Calculated properties

Within GGA-PBEsol, the (010) surface of Au2Cu13 [P-1] (10.8 Å film) is found to have a surface energy γ of 1.74 J m-2.

Within r²SCAN, a neutral N vacancy in Ga4NAs3 [Amm2] (32-atom cell, from the pure elements) is found to have a ΔEf of 1.36 eV.